Simulation summary

Q: What does SevenNet-l3i5 (machine-learned potential) give for the strontium niobium titanium oxide Sr2NbTiO6 (space group P4/mmm, No. 123) (ε_biax = -1.5% in the (001) plane)?
A: The volume is 12.8 Å³/atom.